{"formula": "Rb4Cd3Br10", "sg": "I4/mmm", "xc": "r²SCAN+rVV10 shifted to the HSE06 gap", "static refractive index n(0)": 1.84, "ion-clamped dielectric constant": 3.38, "real refractive index (589 nm)": 1.90, "long-wavelength birefringence": 0.003, "birefringence value (Δn) at λ = 589 nm": 0.003, "photon energy hν at the 1 per micron onset of direct absorption [eV]": 2.95}